First-principles data

With optB88-vdW, we obtain for the Pd3Se2(0001) surface (R32) (7.8 Å film) a work function of 5.28 eV.
Calculations on MgLaCu2Ga2 (P-3m1) with DFT-PBEsol yield an elastic constant C33 of 131.6 GPa, an elastic constant C44 of 43.48 GPa, a Poisson's ratio (Hill average) of 0.265, a longitudinal speed of sound in a polycrystal of 4.754 km/s, a transverse speed of sound in a polycrystal of 2.689 km/s and an elastic Debye temperature of 337.4 K.
Calculations on c-sodium tetraselenophosphate with B1WC yield a calculated widest gap near the Fermi level of 2.134 eV and a calculated gap between filled and empty levels of 2.134 eV.
With DFT (r2SCAN), we obtain for a (100) film of Pt2Pd3Zn2 (about 13 Å thick (on the ordered crystal's own axes), with Ni for the outermost Pd) a density of states within about 0.2 eV of the Fermi level of 0.616 states/eV per atom, a spin polarisation near the Fermi level of -25.19 % and a largest spin moment on one atom of 0.996 μB.
Calculations on a sheet of In2Ga2S3Se (Cm) (1 layer) with DFT (LDA) yield a cleavage energy of 0.19 J/m².
With r2SCAN+rVV10, we obtain for the (100) surface of YCo2AlC (Cmcm) (3.8 Å film) a surface energy of 2.23 J/m².
With hybrid DFT (HSE06), we obtain for the (010) surface of Ge4S2SeTe (P21/m) (3.9 Å film) a calculated smallest direct gap of 1.526 eV.
With hybrid DFT (HSE06), we obtain for the (100) surface of TaMo3 (P4/nmm) (9.5 Å film) a calculated band gap of 0.00 eV.
With DFT (LDA), we obtain for Sc4Mo4B3C3 (P-1) (remark: doubtful: it includes the strain energy of another functional's geometry) an energy of mixing from Sc2Mo2C3 and Sc2Mo2B3 in the C2/m structure of 9.116 meV/atom.
Calculations on a (001) film of ScAs (scandium monoarsenide) (about 14 Å thick, with Lu for the outermost Sc) with DFT-PBEsol yield a mean distance to the nearest neighbour of 2.699 Å, a height between the outermost atoms of 11.18 Å and a distance from a replaced site to the nearest atom of the rest of the film of 2.702 Å.
With hybrid DFT (HSE06), we obtain for the (100) surface of Sr2HfS4 (Pbam) (7.3 Å film) a calculated smallest direct gap of 2.177 eV.
Calculations on the Ta6Cr5Mn(001) surface (Immm) (6.5 Å film) with hybrid DFT (HSE06) (remark: doubtful) yield a spin polarisation near the Fermi level of -41.95 %.
With DFT (r2SCAN), we obtain for the Cd2SnGeAs4(100) surface (I-4) (12.0 Å film) a mean distance to the nearest neighbour of 2.520 Å, a distance between the film's outermost nuclei of 12.12 Å and a shortest distance between two atoms of 2.429 Å.
Calculations on the LaYO2Te(100) surface (I4mm) (4.0 Å film) with DFT (r2SCAN) yield an electron affinity of 1.61 eV.
Calculations on neutral interstitial nickel in SrMg11Ni (P-1) (26-atom cell, from the pure elements) with hybrid DFT (HSE06) (remark: doubtful: it includes the strain energy of another functional's geometry) yield a formation energy of 0.12 eV.
With r2SCAN+D3(BJ), we obtain for a neutral silver vacancy in NbAgIn2 (P4/mmm) (32-atom cell, from the pure elements) a formation energy of 0.85 eV.
With r2SCAN-L, we obtain for a sheet of TaWMoSe6 (Cm) (2 layers) a work function of 5.35 eV.
Calculations on a neutral barium vacancy (8-fold site) in Ba2Ti2O5 (P4/mmm) (36-atom cell) with HSE03 yield a density of states within about 0.4 eV of the Fermi level of 0.315 states/eV per atom.
With DFT-PBEsol, we obtain for a (100) film of CuZn2Al (about 9 Å thick (on the ordered crystal's own axes), with Ga for the outermost Al) (remark: doubtful) a density of states within about 0.2 eV of the Fermi level of 0.302 states/eV per atom.
Calculations on a (110) film of Y5PdTe4 (about 13 Å thick (on the ordered crystal's own axes), with S for the outermost Te) with hybrid DFT (HSE06) yield a density of states within about 0.2 eV of the Fermi level of 0.604 states/eV per atom.
Calculations on Li2TlICl2 (I-42m) with DFT-PBEsol yield an electron effective mass of 0.46 electron masses.
With DFT (r2SCAN), we obtain for Co2NiPt7Cu6 (P1) a formation energy of -0.06 eV per atom.
With DFT (r2SCAN), we obtain for the MgRh5Zn4(110) surface (P4/mmm) (6.4 Å film) a density of states within about 0.2 eV of the Fermi level of 0.824 states/eV per atom.
Calculations on Ru5Pt4 (I4/mmm) with PET-OMAD-S (machine-learned potential) yield a lowest optical phonon at the zone centre (negative if imaginary) of 111.4 cm⁻¹.